First-principles data

Within r2SCAN on r2SCAN+rVV10 geometries, hexagonal MoS$_2$ (2H, P63/mmc) with 6.25% I occupancy of the S site (2.3×10²¹ I atoms/cm³) (bulk layered structure, periodically repeated neutral impurities, r2SCAN+rVV10 lattice of the pure host, spin-orbit coupling not included) (remark: not checked against measurements; its carriers are neither clearly free nor bound) is found to have a doping-induced energy shift of the bottom level of the split CB edge manifold of -0.483 eV, a lowest-sublevel spectral weight of the split conduction band minimum (CBM) of 26 %, an energy of the second-lowest split conduction-band-edge level in the doped crystal relative to the undoped edge of -0.123 eV and a Bloch spectral weight of the next-to-lowest level of the split CB edge of 53 %.